Simulation summary

Task: estimate the r2SCAN result for Li4GdBiO6 (space group C2).
Answer: effective hole mass 8° away from the [10−1] direction 2.3 m_e, effective hole mass 11° away from the [101] direction 3.2 m_e and b-axis hole effective mass 9.9 m_e

Q: What does r2SCAN+rVV10 give for Cs3RbNp2Se6 (space group C2/m)?
A: The n(Cs 5p) per atom summed over filled states is 6.0, the mean energy of the filled cesium 5p states measured from the valence band edge is -8.47 eV, the n(Rb 4p) per atom summed over filled states is 6.0, the mean energy of the filled rubidium 4p states measured from the valence band edge is -10.08 eV, the n(Np 6d) per atom summed over filled states is 2.3 and the n(Np 5f) per atom summed over filled states is 3.9.

Task: estimate the r2SCAN+rVV10 result for Bi3Se2S2 (space group C2/m).
Answer: ρ × λ (worst axis) 95.4 ×10⁻¹⁶ Ω m²

Q: What does r2SCAN give for AcAgS2 (space group P21/c)?
A: The n(Ag 4d) per atom summed over filled states is 9.8, the mean energy of the filled silver 4d states measured from the valence band edge is -3.44 eV, the n(Ac 6d) per atom summed over filled states is 1.8, the n(Ac 5f) per atom summed over filled states is 0.5, the mean energy of the filled actinium 5f states measured from the valence band edge is -2.67 eV and the n(S 3p) per atom summed over filled states is 4.7.